Simulation summary

intermetallic MgSc₂Pd₃ (space group P3̄m1, no. 164), (101̄0) surface, 4.0 Å thick layer | GGA-PBEsol | WF: 3.54 eV
AuCu4Mg4 (space group I4/mmm) | r2SCAN meta-GGA | DOS within ~0.4 eV of EF: 0.294 states/eV per atom
beta-NaFeO2-type lithium indium sulfide, (1 0 0) surface, 10.3 Å thick layer | r2SCAN meta-GGA | surface energy γ: 0.57 J/m²
intermetallic Pt₆AuSn (space group P4/mmm, no. 123) | HSE06 hybrid DFT | DOS within ~0.4 eV of EF: 0.696 states/eV per atom
intermetallic AuAl (space group Pnma, no. 62), (0 1 0) surface, 5.3 Å thick layer | GGA-PBEsol | DOS within ~0.2 eV of EF: 0.304 states/eV per atom
Ba4Sr4Ca5 (space group I4/m), (101) surface, 16.5 Å film | GGA-PBEsol | surface energy γ: 0.48 J/m²
copper tin chloride Cu₂SnCl₆ (space group R3̄, no. 148), two-dimensional crystal, 2-layer stack | r2SCAN+rVV10 | ionization potential (IP): 6.03 eV
strontium silver copper germanide SrAgCuGe₂ (space group I4̄m2, no. 119) | HSE06 hybrid DFT | DOS within ~0.4 eV of EF: 0.273 states/eV per atom
intermetallic Ta₆Nb₅ (space group C2/m, no. 12), (1 0 0) surface, 11.7 Å thick layer | r2SCAN meta-GGA | WF: 3.49 eV
intermetallic Hf₂TiNi (space group P4/mmm, no. 123) | GGA-PBEsol | lowest zone-center optical phonon frequency (negative if imaginary): 86.82 cm-1
manganese titanium chromium telluride Mn₂TiCrTe₆ (space group R3, no. 146), neutral point defect V(Te) (site 2 of 2), supercell size: 30 atoms | HSE06 hybrid DFT | total spin magnetic moment of the cell: 8.367 Bohr magnetons | highest spin magnetic moment among all atomic sites: 4.500 Bohr magnetons
2H-SnS2 (space group P-3m1), sheet, 1 layer | PBEsol+D3 | mh* (harmonic average over directions): 0.435 m₀
Pd9Sn2Bi (space group P4/mmm), Pb substituting for Sn, 1 in 4 | r2SCAN meta-GGA | substitution energy: 0.73 eV
intermetallic Mg₉GaSn₂ (space group P4/mmm, no. 123), point defect Zn(Sn), substituted fraction x = 1/8 | r2SCAN meta-GGA | DOS within ~0.4 eV of EF: 0.358 states/eV per atom
calcium tin oxide Ca₆Sn₂O (space group P3̄m1, no. 164), (101̄1) surface, 12.3 Å thick layer | DFT-LDA | WF: 3.14 eV
ordered HfTa₀.₅Nb₀.₅Ge (space group Immm, no. 71), (0 0 1) surface, 22.0 Å thick layer | HSE06 hybrid DFT | DOS within ~0.2 eV of EF: 0.363 states/eV per atom
intermetallic MoIr₂Co (space group I4/mmm, no. 139) | r2SCAN meta-GGA | magnetic moment: 0.46 μ_B/atom
MnRuCoSi (space group F-43m), (110) surface, 8.1 Å film | GGA-PBEsol | avg. NN distance rNN: 2.406 Å | distance between the top and bottom atomic planes of the slab: 6.372 Å | shortest nearest-neighbor distance: 2.316 Å
hafnium tantalum antimonide HfTa₃Sb₄ (space group R3, no. 146) | r2SCAN meta-GGA | DOS within ~0.4 eV of EF: 0.577 states/eV per atom | Voigt–Reuss–Hill shear modulus: 65.91 GPa | aggregate Young's modulus Y (VRH): 171.7 GPa | mixing energy relative to HfSb and TaSb in the P213 structure: 2.908 meV/atom | Poisson's ratio from the Hill-averaged bulk and shear moduli: 0.302 | polycrystalline longitudinal sound velocity: 4.345 km/s
Rb2SrSe2O8 (space group R-3m) | HSE06 hybrid DFT | calculated electronic band gap: 6.06 eV
CaWO4 (space group P2/c), (010) surface, 11.5 Å film | HSE12+SOC | calculated electronic band gap: 5.84 eV
cesium thallium telluride CsTlTe (space group P3m1, no. 156), (112̄0) surface, 7.5 Å thick layer | DFT-LDA | ionization potential (IP): 3.58 eV
indium gallium aluminum antimonide In₂Ga₃Al₂Sb₇ (space group Imm2, no. 44), neutral point defect Al(Sb) (site 5 of 7), supercell size: 28 atoms | r2SCAN meta-GGA | average displacement of first-nearest-neighbor atoms away from the defect site: -0.106 Å | maximum change in position of a host atom: 0.113 Å
Ge₂O₃, point defect S(O) in a sheet, substituted fraction x = 1/18 | HSE06 hybrid DFT | calculated widest gap in the density of states around EF: 4.587 eV | calculated E_gap (HOMO-LUMO): 4.587 eV
molybdenum platinum silicide MoPt₂Si₃ (space group Pmc2₁, no. 26), point defect Ni(Pt) (10-fold site), substituted fraction x = 1/8 | SCAN+rVV10 (remark: doubtful: it includes the strain energy of another functional's geometry) | substitution energy: 0.69 eV
Co5Al (space group P-62m) | r2SCAN meta-GGA (remark: doubtful) | Voigt–Reuss–Hill shear modulus: 78.71 GPa | aggregate Young's modulus Y (VRH): 208.8 GPa | elastic modulus C11: 316.5 GPa | elastic modulus C12: 189.8 GPa | elastic modulus C13: 105.7 GPa | elastic modulus C33: 373.4 GPa
intermetallic NiAgCu₂ (space group R3̄m, no. 166), (112̄0) surface, 3.9 Å thick layer | DFT-LDA | DOS within ~0.2 eV of EF: 0.719 states/eV per atom | electron spin polarization in an energy window around EF: -44.32 % | highest spin magnetic moment among all atomic sites: 0.579 Bohr magnetons
B₂CPt₂Th (space group I4/mmm, no. 139), (1 0 0) surface, 7.6 Å thick layer | GGA-PBEsol | DOS within ~0.2 eV of EF: 0.734 states/eV per atom
TaReSi (space group P31m), neutral Re-on-Si antisite (6-fold site), 27-atom cell, from the pure elements | GGA-PBEsol | defect formation energy: 2.98 eV
Sc14HfTi (space group Amm2) | r2SCAN meta-GGA | DOS within ~0.4 eV of EF: 1.551 states/eV per atom
strontium calcium mercury phosphide SrCaHgP₂ (space group Cmc2₁, no. 36), (0 1 0) surface, 8.3 Å thick layer | sX-LDA | calculated electronic band gap: 0.73 eV
titanium molybdenum nitride TiMoN (space group I4₁md, no. 109) | r2SCAN+rVV10 | DOS within ~0.2 eV of EF: 0.691 states/eV per atom